Calculated properties

Within DFT (r2SCAN), the (010) facet of calcium peroxide [Pna2<sub>1</sub>] (3.6 Å film) is found to have an E<sub>vac</sub> − E<sub>CBM</sub> of 2.14 eV. Within DFT-PBEsol, the (001) facet of Cs<sub>2</sub>PdH<sub>2</sub> [Pnnm] (13.6 Å film) is found to have an E<sub>vac</sub> − E<sub>CBM</sub> of 1.29 eV.